Simulation summary

According to RPBE on r2SCAN geometries, Zn migration by the vacancy mechanism in NiSi2 (Fm-3m) (on Si's site, paired with a vacancy of Si) (remark: not checked against measurements) has a solute–vacancy binding energy (positive = attractive) of -0.17 eV.
At the r²SCAN level, Zn migration by the vacancy mechanism in V2N (P-31m) (on V's site, paired with a vacancy of V) (remark: not checked against measurements; a structure wasn't relaxed in its final electronic state) shows a solute–vacancy binding energy (positive = attractive) of 0.19 eV.